First-principles data

TiTa3B4 (Pmm2) / PBEsol+DMFT / maximum long-time d-shell magnetic moment in the paramagnetic phase 0.060 μB / largest instantaneous d-shell moment m_inst 1.559 μB / quasiparticle mass enhancement factor m*/mb 1.028
U2N2Te (I4/mmm), strained +1.8% in shear between [100] and [001] / r²SCAN / net spin moment 0.80 μ_B/atom
CsYbS2 (P6_3/mmc) / HSE06 / bulk modulus K 46 GPa
W2Au (C2/m) / PET-OMat-S (machine-learned potential) / G_VRH 66.34 GPa / Young's modulus E in the Hill approximation 180.0 GPa / VRH Poisson's ratio 0.356 / longitudinal acoustic velocity (polycrystalline average) 3.995 km/s / transverse sound velocity vt of the polycrystalline aggregate 1.887 km/s / Debye temperature from elastic constants 246.9 K
Ti2CrPt (Ama2) / MACE-MPA-0 (machine-learned potential) (remark: not the ground state) / lowest ω_opt(Γ) (< 0 if imaginary) 86.17 cm⁻¹
AlGa3N4 (Amm2) / HSE06 / computed E_gap 3.59 eV; vs measured: Al0.25Ga0.75N (alloy): optical gap = 4.2 eV (film, nanostructure, 10 K, approximate absorption edge, waveguide layer in GaN quantum dot heterostructure, photoluminescence excitation)
2H-CuAlO2 (P63/mmc), +6.75% shear strain between [1-100] and [0001] / HSE06 / computed E_gap 3.46 eV
Hf2VSi2 (P4/mbm) / WC / mean density of states in a window of roughly ±0.2 eV centred on EF 0.510 states/eV per atom
CaScSb2 (I4/mmm) / PBEsol / computed E_gap 0.00 eV
CoNiSn2 (P21/m) / LDA / mean density of states in a window of roughly ±0.2 eV centred on EF 0.659 states/eV per atom
PdNb2O6 (C2/m) / HSE06 (remark: doubtful: a missing or small moment may come from starting with too little spin, or none) / computed E_gap 1.96 eV
Rb2Au6SnSi (R3m) / PBEsol / reflectance at 589 nm 42.98 % / n at 589 nm 3.010 / extinction coefficient κ (λ = 589 nm) 2.244 / extinction coefficient κ (λ = 193 nm) 1.444